First-principles data

Crystal	System	Functional	Remark	Quadrupole coupling C_Q of ¹⁷O [MHz]	Field-gradient asymmetry η
InGaZnO<sub>4</sub> in the amorphous state	O atom (bonded to 2 Ga and 2 Zn; 3.41 Å from the defect) at an O vacancy holding one H (charge +1; as H on metal; the missing O was bonded to 2 Ga and 1 Zn; nearest metals Zn at 2.2 Å, Ga at 2.2 Å, Ga at 2.4 Å, Zn at 2.8 Å and Ga at 3.2 Å)	r²SCAN	such values missed their lab check; a learned potential made the glass	3.09	0.30